DFT results

According to DD-PBE0 on HSE06 geometries, a vacancy–Ca defect pair (Vac_N–Ca_Al) in AlN (charge -1, spin 1/2, about C1 symmetry, nucleus: N with 4 Al at 1.91 to 1.92 Å and 1 Ca at 2.95 Å, 1.92 Å from the atom with the most spin) has a ¹⁴N isotropic hyperfine coupling constant of 24.4 MHz, an axial part b of the ¹⁴N hyperfine interaction (A∥ = a_iso + 2b) of 2.07 MHz, a C_Q(¹⁴N) of 0.14 MHz and a net spin within the atom's Voronoi cell of 0.049 electrons.